{"formula": "orthorhombic AlCa4CdPt4", "sg": "No. 47", "xc": "PET-OMat-S (machine-learned potential)", "ΔEf [eV/atom]": -0.89}
{"formula": "tetragonal Sc2Zn", "sg": "No. 139", "xc": "r2SCAN meta-GGA", "ΔEf [eV/atom]": -0.25}
{"formula": "rhombohedral I2Zr", "sg": "No. 148", "measured": "I2Zr (phase not stated): formation enthalpy = -62 kcal/mol (298 K)", "xc": "OFR2", "remark": "doubtful: it includes the strain energy of another functional's geometry", "ΔEf [eV/atom]": -1.10}
{"formula": "trigonal CCoGaMo", "sg": "No. 164", "xc": "RPA@r2SCAN", "ΔEf [eV/atom]": -0.04}
{"formula": "cubic Cr4N", "sg": "No. 221", "xc": "DFT (PBEsol)", "ΔEf [eV/atom]": -0.17}
{"formula": "SrAuNi4", "sg": "P-6m2", "xc": "DFT (PBEsol)", "ΔEf [eV/atom]": -0.08}
{"formula": "orthorhombic ordered Sc0.2In0.6Al0.2N", "sg": "No. 44", "xc": "SevenNet-l3i5 (machine-learned potential)", "ΔEf [eV/atom]": -0.53}
{"formula": "rhombohedral AuBiSn", "sg": "No. 166", "xc": "r2SCAN+rVV10", "remark": "doubtful: it includes the strain energy of another functional's geometry", "ΔEf [eV/atom]": -0.02}